Formula; System; Method; Remark; Result
α-cristobalite SiO2(101) slab terminated by 4.9 single Si–OH groups per nm² of surface; etch step (*O)3Si(OCH3) + HF(g) → (*O)2SiF(OCH3) + *OH (HF breaking the Si-O back bond), 1.63 nm² surface cell; r2SCAN+rVV10; "the product has a lower form; charges from the smooth valence density"; q_Bader summed over the atoms from the gas (adsorbed product state) -0.17 e
β-phase Si3N4(0001) at coverages of 6.0 NH2 nm⁻² and 6.0 NH nm⁻²; reaction N-H* + Ta(NtBu)(NEt2)3 → N-Ta(NHtBu)(NEt2)3* (addition across a double bond), 1.50 nm² supercell; r2SCAN+rVV10; charges from the smooth valence density; "summed Bader charge of the atoms from the gas phase at the TS 0.16 e; total atomic charge from Bader analysis of the atoms that came from the gas, products adsorbed 0.20 e"